(001)-oriented polar orthorhombic ZrO2 (space group Pca2_1) between short-circuited carbon-terminated TaC(111) electrodes, 8-cation-layer film, NaCl-type TaC coherently strained to it, single domain, atomically abrupt interfaces, cubic fluorite as the polarization reference by RPBE on r2SCAN+rVV10 geometries (remark: the same calculation in r2SCAN+rVV10 missed its lab check; an electrode reconstructed; includes any change in the interface's bonding) → change in electron barrier height on polarisation reversal (pointing away from the electrode minus towards it) -0.04 eV
Ir (Fm-3m), free-standing 1.16 nm thick (100) film, 6 atomic layers, with 6.7 H atoms/nm² adsorbed in an ordered layer on the top face, 300 K, current along [001] by r2SCAN (remark: not checked against measurements) → ballistic conductance per unit width 21.5 G₀/nm, specific ballistic conductance G_b/A 1.44 ×10¹⁵ S/m², area-normalized ballistic conductance relative to bulk 0.714, σ/σ_bulk in the constant relaxation time approximation with τ = τ_bulk 0.501, ballistic conductance relative to the clean film along the same crystal direction 0.834